First-principles data

Formula, Space group, Functional, Minimum atomic pair distance r_min [Å]
Mg₄SeTe₃, "Cm, monoclinic", GGA-PBE, 2.628
R-Nb2O5, C2/m, GGA-PBEsol, 1.759
CsK₄, "C2/m, monoclinic", LDA, 4.314
Nb₂AsP, "Pc, monoclinic", GGA-PBE, 2.558
SrSiN2, P21/c, GGA-PBEsol, 1.716
Bi₂Sb₂SeTe₅, "Cm, monoclinic", GGA-PBEsol, 2.843
GaAl₃As₄, "Cm, monoclinic", LDA, 2.435
MgCdZn₄O₆, "Cm, monoclinic", GGA-PBE, 1.982
Li₄GeSiS₆, "Cm, monoclinic", GGA-PBE, 2.094
cadmium tetraphosphide (CdP₄), "P2₁/c, monoclinic", GGA-PBEsol, 2.186
InGa₃As₄, "Cm, monoclinic", GGA-PBE, 2.469
Zn₃S₂Se, "Cc, monoclinic", LDA, 2.285